Task: estimate the GGA-PBE result for orthorhombic potassium vanadium selenide (K$_3$VSe$_4$) in Cmc2$_1$ (no spin).
Answer: cell volume per atom 33 A^3/atom

Q: What does r²SCAN+rVV10 give for B4SeS3 in Pm?
A: The crystallographic density D$_x$ is 3.16 g/cm3, the signed distance to the hull of all other phases (positive above) is 18 meV atom⁻¹ and the cohesive energy E$_c$ is 5.03 eV per atom.

Task: estimate the r²SCAN result for orthorhombic BaNH in Pnma.
Answer: cell volume per atom 18 A^3/atom

Q: What does r²SCAN give for post-perovskite CaPtO$_3$?
A: The ΔE for O$_2$ release is 2.45 eV per molecule and the mass of O$_2$ liberated in step 1 per unit mass of starting material is 5.7 %.